## LaZrTe3(0 0 1) slab [C2/m], 9.4 Å thick
hybrid DFT (HSE06) results
remark: doubtful: it includes the strain energy of another functional's geometry
surface energy: 0.24 J/m²

## Mg2Zn3STe4(11-20) slab [R3m], 4.3 Å thick
DFT (r2SCAN) results
surface energy: 0.29 J/m²

## Hf2TaNbGe2(1 0 0) slab [Immm], 7.6 Å thick
PET-MAD-S 1.6 (machine-learned potential) results
surface energy: 2.40 J/m²

## Cr2GaC (chromium gallium carbide) [R-3m], (11-20) face, 8.5 Å thick
DFT (LDA) results
remark: doubtful: it includes the strain energy of another functional's geometry
surface energy: 2.83 J/m²